[r2SCAN+rVV10] clean Si(001)-2×1, reaction GeH4(g) → GeH3* + H* (dissociative adsorption) at facing atoms of two dimer rows (bare Si and bare Si), 2.36 nm² cell: transition-state interatomic distance of the Ge–Si bond made in the reaction = 3.22 Å, transition-state interatomic distance of the H–Si bond made in the reaction = 1.70 Å, TS bond length of the Ge–H bond that is cleaved = 1.72 Å, lower bound on the imaginary frequency of the transition state = 56 cm^-1